{"compound": "additional F atom in a-Ti35Al15N50", "system": "zero-point energy omitted, average of the model structures", "method": "r²SCAN", "remark": "not checked against measurements; the glass itself settled at a saddle, which makes this unsure; a most stable site has a host atom moved to another place, and a lower one may have been missed; for H in metallic glasses such barriers are mostly above the measured ones; a learned potential made the glass", "activation energy of the diffusion coefficient [eV]": 2.77}
{"compound": "hydroxylated α-Al2O3(0001), with 15.3 bridging OH per nm²", "system": "reaction O-H* + AlMe2(OiPr) → O-AlMe(OiPr)* + CH4 (first ligand exchange), 1.37 nm² cell", "method": "r2SCAN+rVV10", "formed Al-O bond length in the final state (FS) [Å]": 1.75}
{"compound": "amorphous InGaZnO4 cooled from the melt at 3 K/ps", "system": "O atom (bonded to 3 In and 1 Ga; to 2 In and 1 Ga without the defect; 3.31 Å from the defect) at an O vacancy holding one H (charge +1; as H on metal; the missing O was bonded to 1 In and 2 Ga; nearest metals Ga at 1.5 Å, Ga at 2.0 Å, In at 2.5 Å, In at 3.2 Å and Ga at 3.6 Å)", "method": "LAK on r2SCAN geometries", "remark": "such values missed their lab check; a learned potential made the glass; includes a lasting rearrangement of the glass", "¹⁷O NMR quadrupolar coupling parameter C_Q [MHz]": -3.81}
{"compound": "wz-GaN:Ca,Zr with 12.5% Ca and 12.5% Zr as percentages of all cation sites", "system": "σ = 0, single SQS configuration, Ga36Ca6Zr6N48", "method": "PBEsol", "remark": "not checked against measurements", "cell parameter a [Å]": 3.317, "unit-cell dimension along the c axis [Å]": 5.252}
{"compound": "gaseous iPr", "system": "name: isopropyl radical", "method": "ωB97M-V//ωB97X-D3(BJ)", "remark": "not checked against measurements", "IP_vert [eV]": 7.57}
{"compound": "the gas-phase ligand exchange HfF4 + Si2H6 → HfHF3 + SiH3SiH2F", "method": "transition-state theory with Eckart tunneling on ωB97M-V//ωB97X-D3(BJ)", "remark": "not checked against measurements", "log₁₀[k∞(100 °C)/(cm³ molec⁻¹ s⁻¹)]": -26.6, "log₁₀[k∞(200 °C)/(cm³ molec⁻¹ s⁻¹)]": -24.0, "log₁₀[k∞(300 °C)/(cm³ molec⁻¹ s⁻¹)]": -22.2, "log₁₀[k∞(400 °C)/(cm³ molec⁻¹ s⁻¹)]": -21.0}
{"compound": "wz-AlN:Mg,Ge with 8.33% Mg and 8.33% Ge as percentages of all cation sites", "system": "σ = 0, single SQS configuration, Al40Mg4Ge4N48", "method": "r2SCAN+rVV10", "mean Z* of N normal to the c axis [e]": -2.52, "mean transverse (Born) effective charge Z*T of N for displacement and polarization along c [e]": -2.67}
{"compound": "otherwise H-covered Si(110)", "system": "reaction Ge2H6(g) → Ge2H5* + H* (dissociative adsorption) at two bonded surface atoms (bare Si and bare Si), 1.25 nm² cell", "method": "RPBE//r2SCAN+rVV10", "remark": "r2SCAN+rVV10 missed its lab check on barriers", "Ea (relative to the adsorbed state) [eV]": 0.27, "transition state energy with respect to the isolated reactants [eV]": 0.42, "energetic span of the reaction path (largest rise from any state to a later one) [eV]": 0.42}
{"compound": "gas-phase encounter complex of WCl5 and HOSiH2OSiH2OH leading to W(OSiH2OSiH2OH)Cl4 and HCl", "system": "doublet; path: proton relay through the neighboring OH; second reactant: a molecular model of a pair of neighbouring silanols; surface modeled: silica", "method": "ωB97X-D3(BJ)", "W-Cl internuclear distance for the bond broken in going from reactants to products [Å]": 2.32, "Mayer bond order of the reaction's scissile W–Cl bond": 1.03, "H-O distance (shorter bond that the reaction breaks) [Å]": 0.96, "H-O Mayer bond order (shorter bond that the reaction breaks)": 0.94, "H-O distance (longer bond that the reaction breaks) [Å]": 0.99, "H-O Mayer bond order (longer bond that the reaction breaks)": 0.83}
{"compound": "sinoite (Si2N2O)", "system": "point defect Va_O, charge -1, spin 1/2, about C1 symmetry, nucleus: N with 3 Si at 1.72 to 1.79 Å, 1.79 Å from the atom with the most spin", "method": "r2SCAN on HSE06 geometries", "remark": "in a test radical the isotropic part was over 25% off the all-electron value", "isotropic ¹⁴N hfcc [MHz]": 19.9, "¹⁴N dipolar HFCC A_dip (A∥ = A_iso + 2A_dip) [MHz]": 0.71}
{"compound": "fluorinated monoclinic HfO2(-111), with 18.3 F per nm²", "system": "C atom (bonded to 3 H and Si; one of 3 alike) of intact adsorbed SiMe3(NMe2), coverage 0.76 per nm²", "method": "r2SCAN+rVV10", "remark": "the surface is metastable, as it has a lower form; a bond of the surface opens", "C–H bond length [Å]": 1.09, "C–Si bond length [Å]": 1.86, "perpendicular height above the outermost heavy atom of the adsorbate-free substrate [Å]": 2.1}
{"compound": "Si2H6 on the bare p(2×2)-reconstructed Ge(100) surface with buckled dimers", "system": "molecular adsorption, coverage 0.78 nm⁻²", "method": "ωB97M-V//r2SCAN+rVV10", "remark": "the same calculation in r2SCAN+rVV10 missed its lab check; at best metastable, as a reacted form is lower in r2SCAN+rVV10", "adsorption energy E_ads (negative = exothermic) [eV]": -0.66}
{"compound": "transformation of surface-bound Ti(NH3)Br into surface-bound Ti(HBr)(NH2) on the nitrogen/titanium-terminated (100) face of TiN", "method": "rev-vdW-DF2", "remark": "a lower path, on which other bonds change too, may exist", "dTS(N-H), breaking bond [Å]": 2.37, "bromine-hydrogen distance in the activated complex (bond being formed) [Å]": 1.49, "modulus of the imaginary harmonic frequency of the transition structure on a rigid slab [1/cm]": 471, "net charge on the adsorbate at the saddle point (Bader partitioning) [e]": 0.61, "ZPE correction to Ea,fwd [eV]": -0.19}
{"compound": "pristine Ru(0001)", "system": "reaction HfCp(NMe2)3 → C11H22HfN3* + H* (by C-H scission; HfCp(NMe2)3 = (cyclopentadienyl)tris(dimethylamido)hafnium), 1.01 nm² surface unit cell, gas-phase pressure of 10 Pa", "method": "transition-state theory on rev-vdW-DF2//r2SCAN+rVV10", "remark": "this method missed its lab check on sticking probabilities; crowded by its periodic images", "log10(r_net / s⁻¹) per site at 150 °C, competing reactions neglected": 4.1, "log10(r_net / s⁻¹) per site at 250 °C, competing reactions neglected": 4.1, "log10(r_net / s⁻¹) per site at 350 °C, competing reactions neglected": 4.0, "log10(r_net / s⁻¹) per site at 450 °C, competing reactions neglected": 4.0}
{"compound": "gaseous Ge(NMe2)3", "system": "name: tris(dimethylamido)germanium", "method": "PBE0-D3(BJ)//ωB97X-D3(BJ)", "remark": "not checked against measurements", "IP_vert [eV]": 6.28, "AIE [eV]": 5.65, "EA (vertical) [eV]": 0.72, "adiabatic electron affinity (AEA) [eV]": 1.69, "negative-ion vertical detachment energy [eV]": 2.28}
{"compound": "isolated neutral C–I atom pair", "system": "lowest potential curve found, separated-atom asymptote set to zero", "method": "scalar-relativistic r2SCAN", "remark": "not checked against measurements", "interatomic potential at 1.1 Å [eV]": 41.46, "interatomic potential at 1.2 Å [eV]": 25.05, "interatomic potential at 1.3 Å [eV]": 14.22, "interatomic potential at 1.4 Å [eV]": 7.229, "interatomic potential at 1.5 Å [eV]": 2.797, "interatomic potential at 1.6 Å [eV]": 0.052}
{"compound": "a Si vacancy near the interface of SiO2 on Si(001) (model 3)", "system": "2.0 Å into the Si from interface 2, at a site bonded to 4 Si", "method": "HISS", "remark": "one site in one model; one charge is only metastable; a nearby site is lower; a lower state of another sort isn't counted; the defect moves or rebonds away from this site; includes a wider rearrangement of the stack; not converged with the cell's size; the same calculation in HSE06 missed its lab check", "(+2/0) charge transition level above the Si VBM [eV]": -0.80}
{"compound": "C2H6 on AlN(0001) with 75% of top Al sites capped by NH2 and 25% by NH3", "system": "molecular adsorption, coverage 1.00 nm⁻²", "method": "r2SCAN+rVV10", "remark": "not checked against measurements; the slab has an unscreened polarization field", "adsorption energy E_ads (negative = exothermic) [eV]": -0.21}
{"compound": "P42/nmc-phase HfO2 whose cation sites are 6.25% Dy and whose O sites are 1.56% vacant, the vacancies compensating the dopant", "system": "σ = 0, single SQS configuration, Hf30Dy2O63", "method": "HSE06", "remark": "not checked against measurements; the tetragonal cell is distorted, and is tetragonal only on average; 4f levels left out", "calculated E_gap (counting any defect levels) [eV]": 6.07}
{"compound": "near-interface dangling-bond defect on a Si atom bonded to three C atoms, in SiO2 on the polar (0001)/(000-1) surfaces of 4H-SiC", "system": "0.8 Å into the 4H-SiC from interface 1, the Si face, (0001), of 4H-SiC against SiO2, total charge 0, reaction: Si-Cl + H2O → Si-OH + HCl", "method": "HSE06", "remark": "one path at one site in one model; an end point may not be fully relaxed; not checked against measurements", "initial state (IS) energy with the noninteracting neutral passivated defect and H2O gas molecule as the reference [eV]": 0.18, "ETS − [E(neutral passivated site) + E(H2O, gas)] [eV]": 1.87, "energy of the final configuration relative to an isolated uncharged passivated centre and one H2O molecule in vacuum [eV]": -0.05}
{"compound": "amorphous oxide with a metal composition of In:Ga:Zn = 2:1:2", "system": "O atom (bonded to 3 In and 1 Zn; 2.90 Å from the defect) at an O vacancy (charge +2; the missing O was bonded to 3 In and 1 Zn; nearest metals In at 2.1 Å, Zn at 2.1 Å, In at 2.3 Å, In at 2.7 Å and In at 3.3 Å)", "method": "HSE06 on r2SCAN geometries", "remark": "such values missed their lab check; a learned potential made the glass", "¹⁷O NMR quadrupolar coupling parameter C_Q [MHz]": -4.10}
{"compound": "gas-phase dissociative ionization e⁻ + cyclopentanone → C5H7O (SMILES O=C1[CH]CCC1) + H⁺ + 2 e⁻", "method": "CCSD(T)//ωB97X-D3(BJ)", "reaction threshold energy from thermochemistry at 0 K [eV]": 17.51}
{"compound": "N on O's site in amorphous In-Ga-Zn oxide (In:Ga:Zn = 2:1:3)", "system": "at an O site originally bonded to In at 2.19 Å, In at 2.22 Å, In at 2.23 Å, In at 2.25 Å", "method": "r²SCAN", "remark": "a learned potential made the glass; not checked against measurements, and a related check on crystals missed; a single hole may be bound too weakly; one site in one model; includes a lasting rearrangement of the glass", "(1+/0) defect level below the bottom of the conduction band [eV]": 0.72, "(0/1-) defect level below the bottom of the conduction band [eV]": 0.39, "(1+/0) defect level above the top of the valence band [eV]": 0.56, "(0/1-) defect level above the top of the valence band [eV]": 0.89}
{"compound": "[CH3][N]1[SiH]2[N]([CH3])[C]12[CH3] adsorbed on Ir(111)", "method": "detailed balance with unit sticking on optB88-vdW//rev-vdW-DF2", "remark": "the same calculation in rev-vdW-DF2 missed its lab check on binding energies; a pose with a barely broken bond is lower; some starts fell apart, so it may be short-lived", "log10 of the desorption rate constant in s⁻¹ at 200 °C": -19.8, "log10 of the desorption rate constant in s⁻¹ at 300 °C": -12.6, "log10 of the desorption rate constant in s⁻¹ at 400 °C": -7.6}
{"compound": "gaseous FeF2(CO)4", "system": "name: tetracarbonyldifluoroiron", "method": "r2SCAN-D4//ωB97X-D3(BJ)", "remark": "a ground state's spin is unsure", "E_elec(quintet) − E_elec(singlet) [eV]": 1.30}
{"compound": "the reactant complex of the gas-phase oxidative addition Pt(acac)2 + HCl → PtH(acac)2Cl", "system": "singlet; acac: acetylacetonate", "method": "ωB97X-D3(BJ)", "Cl-H internuclear distance for the bond broken in going from reactants to products [Å]": 1.30, "Mayer bond order of the reaction's scissile Cl–H bond": 0.93, "Pt–Cl separation for the bond created by the reaction [Å]": 4.53, "Mayer bond order of the Pt–Cl bond formed in the reaction": 0.00, "Pt–H separation for the bond created by the reaction [Å]": 3.27, "Mayer bond order of the Pt–H bond formed in the reaction": 0.00}
{"compound": "Cu5 cluster on Cu(100)", "system": "most stable configuration found, no reaction with the surface", "method": "PBEsol", "remark": "the same calculation in r2SCAN+rVV10 missed its lab check; a larger cell may hold a lower, longer shape", "Eb/n relative to isolated adatoms (positive = attractive) [eV]": 0.35, "detachment energy of one atom to an isolated adatom [eV]": 0.38, "E_form per atom (vs. bulk metal) [eV]": 0.37, "energy released per atom on forming the adsorbed cluster from free gas-phase atoms (positive if exothermic) [eV]": 3.71, "energy to split into supported clusters of 3 and 2 atoms [eV]": 0.55}
{"compound": "amorphous WO3 with an OH density of 4.1 nm⁻², as a model of native W oxide", "system": "reaction O-H* + HfCpCl3 → O-HfCl3* + CpH (HfCpCl3 = trichloro(cyclopentadienyl)hafnium), 1.46 nm² surface unit cell", "method": "rev-vdW-DF2//r2SCAN+rVV10", "remark": "r2SCAN+rVV10 missed its lab check on barriers; one patch of a glass that a learned potential made", "activation energy Ea referenced to the adsorbed state [eV]": 0.86, "TS energy relative to separated reactants [eV]": -0.14}
{"compound": "2H-MoSe2", "space_group": "P63/mmc", "system": "Zr on Mo's site", "method": "r2SCAN+rVV10 with HSE06 band edges", "lowest stable defect charge state [e]": -2}
{"compound": "B at the coincidence-site interface joining W(001) to TiN(001)", "system": "Γ = 1/0.80 atoms/nm², 8:9 interface supercell, twisted by 45°, TiN lattice strained -0.2% and -0.2%", "method": "RPBE", "remark": "the same calculation in r2SCAN missed its lab check; an idealized interface, with no sites tried inside the TiN", "Rice-Wang strengthening energy per solute atom (positive = strengthening, negative = embrittling), solute remaining on the W surface [eV]": 0.03}
{"compound": "gas-phase reaction IrCp(CO)(OH2) → IrCp(OH2) + CO", "method": "a collision-limit estimate on r2SCAN-D4//PBE0-D3(BJ)", "remark": "not checked against measurements", "log10(k∞,max/s⁻¹) at 200 °C": -14.2, "log10(k∞,max/s⁻¹) at 300 °C": -8.4, "log10(k∞,max/s⁻¹) at 400 °C": -4.4}
{"compound": "Cr-doped polar orthorhombic Hf0.5Zr0.5O2 (Pca2₁) with Cr on 18.8% of cation sites and charge-compensating vacancies on 4.69% of O sites", "system": "σ = 0, Hf13Zr13Cr6O61 SQS (one configuration), monodomain, direction 1 = longest axis, direction 3 = +P defined from the fluorite structure", "method": "HSE06", "remark": "not checked against measurements", "elastic constant C44 [GPa]": 79, "elastic constant C55 [GPa]": 42, "elastic constant C66 [GPa]": 80}